Computed values

Q: What does r2SCAN give for the (010) surface of Cu2HgSiSeTe3 (Cm) (8.5 Å film) (remark: doubtful: the cells may differ in a second way, such as a distortion that only some of them made, so their differences needn't come from the stated change)?
A: The surface energy is 0.4 J m-2.

Q: What does PBEsol give for a neutral Ir vacancy (V_Ir) (8-fold site) in tetragonal Y₅Ir₄In (P4/mmm, No. 123) (40-atom host supercell, chemical potentials taken from the elemental phases)?
A: The ΔEf is 1.2 eV.

Q: What does PBEsol give for the tetragonal CaRu₄Ge₆ (100) surface (I4̄2m, No. 121) (slab thickness = 9.7 Å)?
A: The average nearest-neighbor distance is 2.486 Å, the extent of the slab's atomic coordinates along the surface normal is 9.052 Å and the minimum distance between any two atoms is 2.372 Å.

Q: What does SevenNet-0 (machine-learned potential) give for tetragonal Ba₂YO₃F (P4/nmm, No. 129)?
A: The cell volume per atom is 19 A^3/atom.

Q: What does HSE06 give for a neutral Sr vacancy (V_Sr) (16-fold site) in monoclinic Sr₃Au₉Ag₂ (C2/m, No. 12) (28-atom simulation cell)?
A: The electronic density of states near the Fermi level (within about 0.4 eV) is 0.255 states/eV per atom.

Task: estimate the HSE06 result for rhombohedral Li₄BaAs₂ (R3̄m, No. 166).
Answer: calculated lowest direct bandgap 1.799 eV

Task: estimate the r2SCAN+rVV10 result for the anticotunnite dilithium oxide (010) surface (slab thickness = 6.2 Å).
Answer: electron affinity χ 1.1 eV

Q: What does HSE06 give for the trigonal MgPb₂S₃ (112̄0) surface (P3̄m1, No. 164) (slab thickness = 12.0 Å) (remark: doubtful: the cells may differ in a second way, such as a distortion that only some of them made, so their differences needn't come from the stated change)?
A: The IP is 5.4 eV.

Task: estimate the r2SCAN result for monoclinic Y₂Ti₂Ga₂B (C2/m, No. 12).
Answer: formation energy from the elements -0.4 eV per atom

Q: What does PBEsol give for a neutral Cs vacancy (V_Cs) in tetragonal Cs₂NbOCl₅ (I4mm, No. 107) (36-atom simulation cell)?
A: The cell spin magnetic moment is 0.948 μB and the maximum site-projected spin moment is 0.181 μB.

Q: What does TPSS give for MgAg6Bi (P-6m2)?
A: The electronic density of states near the Fermi level (within about 0.4 eV) is 0.335 states/eV per atom.

Task: estimate the r2SCAN result for the (110) surface of Co2PtCu2 (Immm) (4.2 Å film).
Answer: average nearest-neighbor distance 2.456 Å, extent of the slab's atomic coordinates along the surface normal 2.209 Å and minimum distance between any two atoms 2.347 Å